First-principles data

With r²SCAN molecular dynamics, we obtain for one impact of a neutral 25 eV Ar atom on hydroxylated monoclinic-HfO2(-111) carrying 2.3 terminal and 2.3 bridging OH/nm², after 4.6/nm² substitutions of F for OH (normal incidence, impact parameter 1.81 Å to O (0.2 Å below the top) and 0.91 Å to another O (1.0 Å below the top), slab at 0 K, at the instant of peak force on the projectile) (remark: one trajectory, not a mean) a total force on the impinging particle of 34.2 eV/Å, a distance r from the incident particle to the nearest O atom of 1.76 Å, a projectile depth below the topmost host atom (negative if above) of -0.27 Å and a kinetic energy E_kin of the bombarding particle of 6.90 eV.
With PBEsol on rescaled r²SCAN geometries, we obtain for a free-standing [001] NW (diameter 1.54 nm) of HfSi2 (Cmcm, No. 63) (42 atoms/cell, cell formula Hf14Si28) (remark: not checked against measurements; partly reconstructed from the ideal cut) an energy per atom relative to the bulk crystal at 0 K of 0.534 eV atom⁻¹ and a surface excess energy based on nominal area at 0 K of 2.06 J/m^2.
Calculations on a Si dangling bond back-bonded to three N atoms near the interface of Si3N4 on the polar faces of Al0.25Ga0.75N (5.1 Å into the amorphous Si3N4 from interface 2, the N face, (000-1), of Al0.25Ga0.75N against Si3N4, total charge 0, reaction: among the atoms of Si-H + NH3, a step that breaks Si-H, Si-H and N-H and forms Si-H, Si-H and H-N) with r²SCAN (remark: one path at one site in one model; a more direct path may be much lower; only H's modes are counted, with one too many at the saddle; not checked against measurements) yield a ΔZPE of the forward barrier for H of -0.088 eV, a ΔE_ZPE‡ (forward, D) of -0.062 eV, a ZPE correction to the reverse activation energy (H) of -0.088 eV, a ZPE correction to the reverse activation energy (D) of -0.062 eV, a ΔZPE of reaction for H of 0.000 eV and a ΔZPE of reaction for D of 0.000 eV.
With r²SCAN ΔSCF, we obtain for an N atom (bonded to 3 Ti at 2.07 to 2.24 Å and 2 Hf at 2.09 to 2.23 Å; 0.0 Å from the defect's centre; 1.5 Å outside the electrode's outer plane that the polarization points towards) at an O vacancy (1.5 Å outside the electrode's outer plane that the polarization points towards) in a stack of o-Hf0.5Zr0.5O2 layer with TiN(111) contacts on both sides and a surplus of 5.6 O atoms per nm² (remark: atoms' shifts narrowly missed their lab check; one small model of the interface; the oxide has a head-to-head domain wall; includes a wider rearrangement of the stack; atoms move off their sites) a change in the same atom's N 1s binding energy on introducing the defect of -0.37 eV.